crystal & case & functional & remark & C 1s CLS (reference: C bonded to 3 H and Al in AlMe2(OiPr) gas) [eV] \\
\hline
α-cristobalite SiO2(101) with 4.9 single silanols per nm² & C atom (in C4H9AlO; bonded to 2 H and Al) of the adsorbed product of the step O-AlMe(OiPr)* + H → O-Al(OiPr)(CH2)* + H2 (earlier: AlMe2(OiPr) monomer binds at O-H and loses Me as CH4), coverage 0.61 per nm² & PBEsol ΔSCF on r²SCAN+rVV10 geometries & not checked against measurements; the product may have lower forms; about the mean of a spin-split line & 0.44 \\